| formula | symmetry | theory | refractive index at long wavelengths | electronic permittivity | refractive index at 589 nm | birefringence at long wavelengths | birefringence at 589 nm | onset of direct absorption at 1 per μm [eV] |
|---|---|---|---|---|---|---|---|---|
| TiNb3P6O24 | P1, triclinic | r2SCAN+U shifted to the HSE06 gap | 1.89 | 3.58 | 1.75 | 0.083 | 0.143 | 1.19 |